First-principles data

## rocksalt strontium monosulfide (space group Fm-3m)
HSE06@PBE results
calculated band gap Eg: 3.55 eV
observed: band gap 4.1 eV (298 K)

## ordered Cd0.25Hg0.75Te (space group P-4m2), +1.5% shear deformation between [100] and [001]
BLYP results
calculated band gap Eg: 0.00 eV